zinc-blende GaAs (F-43m), Ta on Ga's site, charge +1, spin 1/2, about D2d symmetry, nucleus: As with 4 Ga at 2.45 to 2.46 Å, 4.73 Å from the atom with the most spin, mean of 4 alike | DD-PBE0 on HSE06 geometries (remark: the isotropic part lacks core polarization) | ⁷⁵As isotropic hfcc: -1.33 MHz | ⁷⁵As anisotropic hyperfine constant b (A∥ = a + 2b): 1.68 MHz